First-principles data

Ra4OF6 (space group P42/nmc, no. 137) by r2SCAN -> net magnetization 0.0 μB per atom
Sr2Ga2O5 (010) surface (space group Pbca, no. 61) by r2SCAN -> surface energy σ 1.2 J/m^2